Calculations on ordered MgHfSb₀.₅As₀.₅ [Cmcm, orthorhombic] with r2SCAN+rVV10 (remark: doubtful: it includes the strain energy of another functional's geometry) yield an enthalpy of mixing ΔH_mix from the I4/mmm end members MgHfSb and MgHfAs of 21.52 meV atom⁻¹.